Calculated properties

[DFT (r2SCAN)] low-density non-crystalline InGaZnO4 (mass density 5.53 g/cm³), In atom (bonded to 4 O; to 5 O without the defect; 2.54 Å from the defect) at an O vacancy holding one H (charge +1; as H on metal; the missing O was bonded to 4 In; nearest metals In at 2.2 Å, In at 2.3 Å, In at 2.5 Å, In at 2.5 Å and Ga at 3.5 Å) (remark: not checked against measurements; a learned potential made the glass; without the cell's charged background, about 0.2 eV higher per unit of positive charge; with the core hole its sign may differ): initial-state In 1s binding-energy shift (relative to its element's mean in the defect-free film) = 0.44 eV, initial-state In 1s binding-energy shift (relative to the same atom without the defect) = 0.51 eV